First-principles data

Q: What does HSEsol give for BaGa2Si2O8 (C2/c)?
A: The computed direct gap Eg^dir is 6.02 eV.